Simulation summary

When 2H-MoS2 (P63/mmc) with Ru on 4.17% of the Mo sites (7.7×10²⁰ cm⁻³) (bulk layered crystal, periodic array of neutral dopants, at the undoped r2SCAN+rVV10 lattice, site symmetry mm2, no spin-orbit coupling) is calculated with TASK on r²SCAN+rVV10 geometries (remark: not checked against measurements; another form is close in energy, and other methods may prefer it; the valence band edge is ill-defined), the calculated mean energy of the lowest dopant-induced gap band relative to the valence-band maximum is 0.30 eV, the calculated bottom of the lowest dopant-induced band in the gap, with respect to the VBM is 0.20 eV, the calculated upper edge of the lowest impurity band in the forbidden gap relative to the valence-band top is 0.36 eV, the lowest in-gap IB filling is 100 %, the Ru character of the lowest in-gap impurity band is 23 % and the share of the lowest impurity band in the gap residing on Ru's neighboring atoms is 12 %.

When SnO₂ (P42/mnm) heavily doped with Se to 1.7×10²¹ cm⁻³ (3.12% substitution of O) (periodic array of neutral dopants, at the undoped r2SCAN lattice, site symmetry m, no spin-orbit coupling) is calculated with HSE06 on r²SCAN geometries (remark: not checked against measurements; another form is close in energy, and other methods may prefer it), the calculated mean energy of the lowest dopant-induced gap band relative to the valence-band maximum is 0.59 eV, the calculated bottom of the lowest dopant-induced band in the gap, with respect to the VBM is 0.48 eV, the calculated upper edge of the lowest impurity band in the forbidden gap relative to the valence-band top is 0.66 eV, the lowest in-gap IB filling is 100 %, the Se character of the lowest in-gap impurity band is 27 % and the share of the lowest impurity band in the gap residing on Se's neighboring atoms is 11 %.